r²SCAN+SOC run on fcc Ir (Fm-3m), (311) surface, 13.9 Å film finished: work function = 5.30 eV [measured: Ir (Fm-3m): work function = 5.3 eV (clean surface in vacuum)]
r2SCAN run on (100)-oriented ZrYAs surface (I4/mmm), 6.1 Å slab finished: work function = 3.27 eV
PBEsol run on (001)-oriented AlTa2 surface (I41/amd), 6.5 Å slab finished: work function = 4.57 eV
r2SCAN run on Ni2Co, (001) slab, approximately 12 Å thick, {111} in cubic notation, with iron replacing the outermost nickel finished: work function = 5.24 eV
r²SCAN+rVV10 run on CoPS (cobalt phosphosulfide) (Pmn21), (010) face, 4.4 Å slab (remark: doubtful) finished: work function = 5.28 eV
r²SCAN+SOC run on (100)-oriented AuPd2Zr surface (I4/mmm), 4.0 Å slab finished: work function = 4.59 eV
HSE06 run on WB2 (tungsten diboride) (R-3m), (11-20) face, 4.5 Å slab finished: work function = 5.10 eV
r2SCAN run on (100)-oriented Pd3Pt4Ir surface (I4/mmm), 5.8 Å slab finished: work function = 5.42 eV
vdW-DF-cx run on Ta2NbWC3 (R3m), (11-20) surface, 4.6 Å film finished: work function = 3.76 eV
PBEsol run on (100)-oriented Ga5ZnLa6 surface (Immm), 7.9 Å slab finished: work function = 3.30 eV
PBEsol run on (110)-oriented Al2AgMn surface (P4/mmm), 5.9 Å slab finished: work function = 4.67 eV
r2SCAN run on (110)-oriented Sn2Au2PdSb2 surface (C2/m), 11.8 Å slab finished: work function = 4.50 eV
BEEF-vdW run on RuCr4, (100) slab, ~10 Å thick ({210} of the parent cubic lattice) finished: work function = 4.46 eV
r2SCAN run on (010)-oriented Rh3Mn2Si surface (Cmmm), 18.9 Å slab finished: work function = 4.65 eV
LDA run on (100)-oriented InScLa surface (P4/nmm), 9.4 Å slab finished: work function = 3.13 eV
WC run on AlAu2, (001) slab, ca. 11 Å thick, outermost gold exchanged for copper finished: work function = 4.41 eV
r²SCAN+D3(BJ)+SOC run on KPtF6 (potassium hexafluoroplatinate(V)) (R-3m), (11-20) face, 7.6 Å slab finished: work function = 8.43 eV
rev-vdW-DF2 run on (010)-oriented Bi2Rh2Y surface (Pmmn), 4.7 Å slab finished: work function = 3.73 eV
HSE06 run on (10-10)-oriented Zn2RuSi surface (P63/mmc), 10.3 Å slab finished: work function = 4.29 eV
PBEsol run on NiRuMo2, (100) slab, film thickness ca. 8 Å, Miller indices {110} in the underlying tetragonal lattice, Ag substitution at the outermost Ni positions finished: work function = 4.58 eV
r2SCAN run on (010)-oriented Sn2In2Ag5 surface (P-1), 20.3 Å slab finished: work function = 4.07 eV
r2SCAN run on (110)-oriented inverse Heusler AlCoFe2 surface, 8.0 Å slab finished: work function = 4.75 eV
HSE06 run on (110)-oriented Zn12CoMg surface (C2/m), 11.7 Å slab finished: work function = 4.26 eV
HSE06 run on (110)-oriented Al2FeSc surface (P4/mmm), 8.3 Å slab finished: work function = 3.50 eV
rev-vdW-DF2 run on (10-10)-oriented Ag2PdBa surface (R-3m), 8.0 Å slab (remark: doubtful: the cells may differ in a second way, such as a distortion that only some of them made, so their differences needn't come from the stated change) finished: work function = 3.85 eV
optPBE-vdW run on (001)-oriented NiPrGe2 surface (Cmcm), 4.2 Å slab finished: work function = 4.09 eV
PBEsol run on (110)-oriented InCuRhZr surface (F-43m), 4.5 Å slab finished: work function = 4.07 eV
HSE06 run on (100)-oriented MoW4Nb surface (C2/m), 11.7 Å slab finished: work function = 4.29 eV
HSE06 run on LaGa6 (P4/nbm), (101) surface, 7.1 Å film finished: work function = 4.18 eV
r²SCAN+SOC run on (110)-oriented Bi2In2CuAg surface (F222), 9.7 Å slab finished: work function = 4.13 eV
r2SCAN run on (001)-oriented ordered CaIrGa0.5Al0.5 surface (C2/c), 8.3 Å slab finished: work function = 3.54 eV
PBEsol run on (10-10)-oriented Rh2BaSb surface (R-3m), 7.8 Å slab finished: work function = 3.20 eV